Simulation summary

* SrEu2Cl6 (P-62m): r²SCAN+U, with Eu²⁺ and U = 5 eV Eg (r2SCAN+U, 4f electrons included) 3.38 eV
* MnMo2N3 (P63/mmc): r2SCAN highest magnetic moment on any atom 3.77 Bohr magnetons, saturation magnetisation μ_0M_s 0.00 T, absolute DOS spin polarization at EF 0.0 %, energy change from FM to the most stable non-FM ordering -220 meV per magnetic atom
* Ce2Mn2Cu6Zn9 (R-3m): PBE theoretical density 7.71 g cm⁻³, signed distance to the hull of all other phases (positive above) 51 meV per atom, crystal binding energy relative to isolated atoms 2.65 eV atom⁻¹, electronic DOS g(EF) 0.97 per eV per atom
* AgCuZnF6 (R-3): r2SCAN calculated min. direct gap 0.44 eV
* W2Mn3B5 (Amm2): r2SCAN theoretical density 10.34 g cm⁻³, crystal binding energy relative to isolated atoms 6.08 eV atom⁻¹, electronic DOS g(EF) 0.304 per eV per atom
* Ba2ZnP2 (Ibam): r2SCAN electronic contribution to the dielectric constant from r2SCAN 8.38
* NaAgO2 (Cmcm): r2SCAN formation energy -0.74 eV atom⁻¹
* HBO2 (metaboric acid) (Pc): r²SCAN+rVV10 formation energy -1.99 eV atom⁻¹ [expt.: HBO2 (III, orthorhombic (α), Pnma): formation enthalpy -188.7 kcal/mol (298 K, solution calorimetry)]
* TiRuAs (P31m): r²SCAN+rVV10 theoretical density 8.36 g cm⁻³, crystal binding energy relative to isolated atoms 5.68 eV atom⁻¹, electronic DOS g(EF) 0.749 per eV per atom
* Zr5Sn3Sb (Cmcm): r2SCAN average volume per atom 22.2 A^3/atom
* ThMnNi4 (F-43m): r2SCAN average volume per atom 14.2 A^3/atom
* NdInSb2 (C2221): r²SCAN+rVV10 formation energy -0.77 eV atom⁻¹
* vacancy-ordered double perovskite rubidium hexabromotellurate(IV): diffusion Monte Carlo on cohesion (with LDA's fixed nodes) diffusion Monte Carlo cohesive energy 2.50 eV atom⁻¹
* ordered AuI0.5Br0.5 (Cmme): r²SCAN+rVV10 average volume per atom 29.6 A^3/atom
* Cs9Ni8O17 (P-1): r2SCAN (remark: the magnetic order is undecided) net magnetic moment μ 0.24 μB per atom
* (S6)2(SCl3)(AsCl6) (R3): r²SCAN+D4 theoretical density 2.17 g cm⁻³, signed distance to the hull of all other phases (positive above) 96 meV per atom
* TlCl (thallium monochloride) (P6_3/mmc): r²SCAN+rVV10 formation energy -1.17 eV atom⁻¹ [expt.: TlCl (Pm-3m): formation enthalpy -204.1 kJ/mol (298 K)]
* La2Pd9Ga8 (R-3m): r2SCAN formation energy -0.72 eV atom⁻¹
* AgPdO2 (P2/m): r²SCAN+rVV10 theoretical density 7.86 g cm⁻³, crystal binding energy relative to isolated atoms 3.79 eV atom⁻¹
* BaFeO4 (barium ferrate(VI)) (Pnma): r2SCAN highest magnetic moment on any atom 1.27 Bohr magnetons, saturation magnetisation μ_0M_s 0.00 T, energy change from FM to the most stable non-FM ordering -7 meV per magnetic atom
* ScFe2P2 (I4/mmm): r2SCAN formation energy -0.85 eV atom⁻¹
* V4PdP5 (P6_3/mmc): r2SCAN net magnetic moment μ 0.00 μB per atom
* CoVO(PO4) (C2/c): r²SCAN+U theoretical density 4.15 g cm⁻³
* Rb3CrF6 (Fm-3m): r2SCAN magnetization μ_0M (r2SCAN) 0.19 T